tetragonal ZnGa<sub>2</sub>GeO<sub>6</sub> [I4/m, tetragonal] by MACE-MPA-0 (machine-learned potential) -> ΔH<sub>f</sub> -1.33 eV/atom
Nb7Co6 [R-3m], +1.5% biaxial strain in the (0001) plane by PBEsol -> calculated electronic band gap 0.00 eV
tetragonal Eu<sub>2</sub>TiO<sub>4</sub> [I4/mmm, tetragonal] by LDA -> atomic volume 12.6 Å³ per atom
NiO [R-3m], +2.4% biaxial strain in the (11-20) plane by PW91+U -> maximum local spin moment 1.714 μ_B [lab value: unstrained NiO (NaCl type, rhombohedrally distorted, R-3m): ordered moment 1.8 μB (for Ni)]
wurtzite aluminum nitride, +0.75% biaxial strain in the (0001) plane by PET-OMAD-S+D3(BJ) (machine-learned potential) -> E<sub>strained</sub> − E<sub>unstrained</sub> 1.607 meV per atom, average in-plane normal stress (+ tensile, − compressive) 3.254 GPa
orthorhombic ordered Ta<sub>0.5</sub>Nb<sub>0.5</sub>Sb [Imm2, orthorhombic], -1.6% biaxial strain in the (100) plane by PBEsol -> lattice parameter a 3.752 Å, cell parameter along the b axis 3.646 Å, lattice constant c 11.90 Å, D<sub>calc</sub> 10.56 g/cc, mean distance to the closest neighbouring atom 2.759 Å, distance from niobium to the closest atom in its first coordination shell 2.761 Å
trigonal ScGe<sub>2</sub>SbTe<sub>5</sub> [P3m1, trigonal], -0.5% biaxial strain in the (10-10) plane by rev-vdW-DF2 -> electron effective mass 0.58 m0
monoclinic PtCrO<sub>2</sub> [C2/m, monoclinic], +3.6% uniaxial strain along [001], other dimensions held by LDA -> net magnetic moment μ 0.00 μB per atom